r2SCANh predicts that the (11-20) surface of Zn4SSe3 (R3m) (9.8 Å film) has an electron affinity of 3.3 eV.